Calculated properties

GGA-PBEsol predicts that ZrTi3N2 (Amm2) has a minimum optical phonon frequency ω$_{min}$ at the Γ point (imaginary modes negative) of 73.08 cm^-1.